Computed values

Q: What does rev-vdW-DF2 give for MgSn2GeO4 (Cm) (at 1 GPa)?
A: The mean electron effective mass is 1.72 electron masses.

Q: What does GLLB-SC give for ordered Sn0.75Si0.25O2 (No. 65) (+1% uniaxial strain along [001])?
A: The mean electron effective mass is 0.26 electron masses.

Q: What does PBE give for Ba3TiO5 (I4/mcm) (at 16 GPa) (remark: doubtful)?
A: The mean electron effective mass is 1.25 electron masses.

Task: estimate the LDA result for ordered Mg0.25Zn0.75S (No. 25) (+1% biaxial strain in the (001) plane).
Answer: mean electron effective mass 0.18 electron masses

Task: estimate the PBEsol result for ordered AuGaSe1.5Te0.25S0.25 (No. 38).
Answer: mean electron effective mass 0.47 electron masses

Q: What does PBE give for ordered In0.5Ga0.25Al0.25As (No. 25)?
A: The mean electron effective mass is 0.03 electron masses.

Q: What does rVV10 give for MnBr2 (No. 12) (-0.8% biaxial strain in the (001) plane) (remark: doubtful)?
A: The mean electron effective mass is 1.91 electron masses.

Task: estimate the PBEsol result for In2ScGa2AlN6 (No. 8) (+1% uniaxial strain along [001]).
Answer: mean electron effective mass 0.20 electron masses

Task: estimate the PBE result for B-Nb2O5 (No. 15) (+1.6% uniaxial strain along [010]) (remark: doubtful: differences from other cells or methods may come from unequal k-meshes, smearings or other settings).
Answer: mean electron effective mass 1.20 electron masses
Experiment gives unstrained Nb2O5 (phase not stated) an electron mass of 3 m_e (density-of-states).

Q: What does PBEsol give for BaSrTi2O6 (R3m) (-2% biaxial strain in the (0001) plane)?
A: The mean electron effective mass is 0.62 electron masses.

Task: estimate the PBE+D3(BJ) result for trigonal Se (+2% uniaxial strain along [11-20]) (remark: doubtful: it relaxed to a cell whose proportions differ from the given one's by over 8%).
Answer: mean electron effective mass 0.11 electron masses

Q: What does PBEsol give for ordered Ge0.5Sn0.5O2 (No. 65)?
A: The mean electron effective mass is 0.19 electron masses.

Q: What does LDA give for TlMnF3 (Pm-3m) (+0.75% uniaxial strain along [001]) (remark: doubtful)?
A: The mean electron effective mass is 0.47 electron masses.

Q: What does PBE give for sulvanite-type Cu3TaS4?
A: The mean electron effective mass is 1.28 electron masses.

Q: What does MS2 give for ordered In0.25Ga0.75N (No. 6)?
A: The mean electron effective mass is 0.09 electron masses.

Task: estimate the LDA result for CsCdClI2 (No. 47) (remark: doubtful).
Answer: mean electron effective mass 0.23 electron masses

Q: What does PBE give for LiScAs2O7 (C2) (+2.4% uniaxial strain along [100], other dimensions held)?
A: The mean electron effective mass is 0.57 electron masses.

Q: What does PBE give for La3Ti2N3O4 (No. 119)?
A: The mean electron effective mass is 0.46 electron masses.

Task: estimate the LDA result for ordered Al2Ge0.5Si0.5S5 (No. 31).
Answer: mean electron effective mass 0.32 electron masses

Task: estimate the PBEsol result for ZrS2 (No. 14) (+2.4% biaxial strain in the (001) plane).
Answer: mean electron effective mass 0.68 electron masses

Task: estimate the PBE+D3 result for ordered Mg0.5Zn0.5O (No. 166) (+2.4% uniaxial strain along [0001], other dimensions held).
Answer: mean electron effective mass 0.25 electron masses

Q: What does WC give for Sc5InN6 (No. 10) (+0.8% biaxial strain in the (001) plane)?
A: The mean electron effective mass is 0.25 electron masses.

Q: What does PBE+D3(BJ) give for a nanosheet of GaTe?
A: The mean electron effective mass is 0.28 electron masses.

Task: estimate the r2SCAN result for rutile TiO2 (No. 136) (+1.5% shear strain between [001] and [100]) (remark: doubtful).
Answer: mean electron effective mass 0.87 electron masses
Experimentally, unstrained TiO2 (anatase, I41/amd) has an electron mass of 1 m_e (single crystal).

Task: estimate the rev-vdW-DF2 result for SiSe2 (Ibam) (on the lattice of SiS2).
Answer: mean electron effective mass 0.46 electron masses

Task: estimate the r2SCAN result for a nanosheet of Al6Se5S (remark: doubtful).
Answer: mean electron effective mass 0.51 electron masses

Task: estimate the LDA result for NaOH (No. 57) (-0.75% biaxial strain in the (010) plane) (remark: doubtful: it relaxed to a cell whose proportions differ from the given one's by over 8%).
Answer: mean electron effective mass 0.43 electron masses

Q: What does PBEsol give for ordered ZnSe0.5Te0.5 (No. 160)?
A: The mean electron effective mass is 0.08 electron masses.

Task: estimate the PBE result for YTaO4 (No. 115) (remark: doubtful).
Answer: mean electron effective mass 0.70 electron masses

Q: What does r2SCAN give for ordered W0.25Mo0.75S0.75Te1.25 (No. 6) (+0.8% biaxial strain in the (001) plane)?
A: The mean electron effective mass is 0.67 electron masses.

Task: estimate the PBEsol result for ordered Ga0.5In1.5O3 (No. 146) (on the lattice of ScIn3O6).
Answer: mean electron effective mass 0.14 electron masses

Task: estimate the r2SCAN result for InGaAlP3 (No. 156).
Answer: mean electron effective mass 0.15 electron masses